First-principles data

## MgCd$_2$Zn$_3$S$_6$ (space group P3m1, #156)
r2SCAN meta-GGA results
density: 4.017 g/cm³
mean distance to the nearest neighbour: 2.380 Å
lattice constant a: 3.946 Å
lattice constant c: 19.55 Å
mean distance from the S site to its 4 nearest neighbours: 2.428 Å

## NbAuB (space group P$\bar{6}$2m, #189)
DFT (PBEsol) results
density: 12.57 g/cm³
mean distance to the nearest neighbour: 2.371 Å
lattice constant a: 6.147 Å
lattice constant c: 3.641 Å
mean distance from the Au site to its 12 nearest neighbours: 2.663 Å

## Sc$_2$PdAuAg$_2$ (space group Amm2, #38)
r2SCAN meta-GGA results
density: 9.352 g/cm³
mean distance to the nearest neighbour: 2.836 Å
mean distance from Au to its 10 nearest neighbours: 2.888 Å
mean distance from Pd to its 10 nearest neighbours: 2.886 Å

## TaNiGe (space group P6$_3$mc, #186)
r2SCAN meta-GGA results
density: 12.04 g/cm³
mean distance to the nearest neighbour: 2.467 Å
lattice constant a: 4.091 Å
lattice constant c: 5.941 Å
mean distance from the Ta site to its 14 nearest neighbours: 2.830 Å

## SrPt$_4$Ag (space group F$\bar{4}$3m, #216)
r2SCAN meta-GGA results
density: 14.59 g/cm³
mean distance to the nearest neighbour: 2.848 Å
lattice constant a: 7.630 Å
mean distance from the Sr site to its 16 nearest neighbours: 3.199 Å

## TiNb$_2$Si$_2$ (space group P4/mbm, #127)
r2SCAN meta-GGA results
density: 6.199 g/cm³
mean distance to the nearest neighbour: 2.514 Å
lattice constant a: 6.667 Å
lattice constant c: 3.494 Å
mean distance from the Nb site to its 6 nearest neighbours: 2.638 Å

## TlIrTe2 (space group P-3m1)
r2SCAN meta-GGA results
density: 9.713 g/cm³
mean distance to the nearest neighbour: 2.888 Å
lattice constant a: 4.073 Å
lattice constant c: 7.754 Å
mean distance from the Tl site to its 14 nearest neighbours: 3.793 Å

## Cu$_2$Lu$_2$STe$_3$ (space group C2, #5)
r2SCAN meta-GGA results
density: 7.426 g/cm³
mean distance to the nearest neighbour: 2.498 Å
lattice constant a: 13.99 Å
lattice constant b: 4.524 Å
lattice constant c: 6.581 Å
β of the conventional cell: 106.7 °

## IrGaAl$_2$ (space group Cmcm, #63)
r2SCAN meta-GGA results
density: 8.619 g/cm³
mean distance to the nearest neighbour: 2.578 Å
lattice constant a: 3.052 Å
lattice constant b: 9.426 Å
lattice constant c: 8.461 Å
mean distance from the Ir site to its 9 nearest neighbours: 2.606 Å

## NaCd$_2$AlS$_4$ (space group I$\bar{4}$2m, #121)
r2SCAN meta-GGA results
density: 3.485 g/cm³
mean distance to the nearest neighbour: 2.387 Å
lattice constant a: 6.075 Å
lattice constant c: 10.41 Å
mean distance from the Cd site to its 4 nearest neighbours: 2.555 Å

## In$_2$Al$_5$As$_6$Bi (space group R3m, #160)
r2SCAN meta-GGA results
density: 4.758 g/cm³
mean distance to the nearest neighbour: 2.512 Å
lattice constant a: 4.141 Å
lattice constant c: 72.12 Å
mean distance from the Bi site to its 4 nearest neighbours: 2.770 Å

## GeC$_3$ (space group Imm2, #44)
r2SCAN meta-GGA results
density: 5.196 g/cm³
mean distance to the nearest neighbour: 1.638 Å
lattice constant a: 2.844 Å
lattice constant b: 9.673 Å
lattice constant c: 5.049 Å
mean distance from Ge to its 4 nearest neighbours: 1.951 Å

## Pb2InNbO6 (space group Fm-3m)
r2SCAN meta-GGA results
density: 8.636 g/cm³
mean distance to the nearest neighbour: 2.177 Å
lattice constant a: 8.205 Å
mean distance from the In site to its 6 nearest neighbours: 2.125 Å

## ZnSn$_2$ (space group C2/m, #12)
r2SCAN meta-GGA results
density: 7.124 g/cm³
mean distance to the nearest neighbour: 2.912 Å
lattice constant a: 5.637 Å
lattice constant b: 3.398 Å
lattice constant c: 7.515 Å
β of the conventional cell: 101.2 °

## TaTi2Al4 (space group I4/mmm)
r2SCAN meta-GGA results
density: 5.642 g/cm³
mean distance to the nearest neighbour: 2.627 Å
lattice constant a: 6.553 Å
lattice constant c: 5.273 Å
mean distance from the Ta site to its 4 nearest neighbours: 2.812 Å

## LuH$_2$Se$_2$Cl (space group P2$_1$/m, #11)
HSE06 hybrid DFT results
density: 4.758 g/cm³
mean distance to the nearest neighbour: 1.881 Å
lattice constant a: 8.074 Å
lattice constant b: 3.881 Å
lattice constant c: 8.507 Å
mean distance from the Se site to its first shell of neighbours: 1.466 Å

## BaHgSbH (space group P4/nmm, #129)
DFT (PBEsol) results
density: 8.078 g/cm³
mean distance to the nearest neighbour: 2.812 Å
lattice constant a: 4.758 Å
lattice constant c: 8.366 Å
mean distance from the Sb site to its 4 nearest neighbours: 2.941 Å

## InB$_4$P$_5$ (space group Imm2, #44)
r2SCAN meta-GGA results
density: 3.749 g/cm³
mean distance to the nearest neighbour: 2.033 Å
lattice constant a: 3.340 Å
lattice constant b: 17.18 Å
lattice constant c: 4.831 Å
mean distance from the P site to its first shell of neighbours: 2.013 Å

## InCl$_2$I (space group C2/m, #12)
r2SCAN+D3(BJ) results
density: 3.589 g/cm³
mean distance to the nearest neighbour: 2.453 Å
lattice constant a: 12.77 Å
lattice constant b: 7.006 Å
lattice constant c: 7.811 Å
β of the conventional cell: 124.1 °

## KLi$_2$VO$_4$ (space group I$\bar{4}$2m, #121)
HSE06 hybrid DFT results
density: 2.774 g/cm³
mean distance to the nearest neighbour: 1.910 Å
lattice constant a: 5.299 Å
lattice constant c: 7.160 Å
mean distance from the Li site to its 4 nearest neighbours: 2.090 Å

## Al5P2Sb3 (space group C2)
r2SCAN meta-GGA results
density: 3.665 g/cm³
mean distance to the nearest neighbour: 2.471 Å
lattice constant a: 13.12 Å
lattice constant b: 5.889 Å
lattice constant c: 9.286 Å
β of the conventional cell: 134.7 °

## LuLaC$_2$ (space group R$\bar{3}$m, #166)
r2SCAN meta-GGA results
density: 8.065 g/cm³
mean distance to the nearest neighbour: 2.542 Å
lattice constant a: 3.670 Å
mean distance from the C site to its 3 nearest neighbours: 2.488 Å

## GdScCu$_2$O$_2$Te$_2$ (space group P4mm, #99)
DFT (PBEsol) results
density: 7.385 g/cm³
mean distance to the nearest neighbour: 2.389 Å
lattice constant a: 3.869 Å
lattice constant c: 9.260 Å
mean distance from the Gd site to its 4 nearest neighbours: 2.270 Å

## Ni$_3$Zn$_3$Si (space group R$\bar{3}$m, #166)
r2SCAN meta-GGA results
density: 7.552 g/cm³
mean distance to the nearest neighbour: 2.410 Å
lattice constant a: 7.843 Å
lattice constant c: 4.956 Å
mean distance from the Si site to its 6 nearest neighbours: 2.410 Å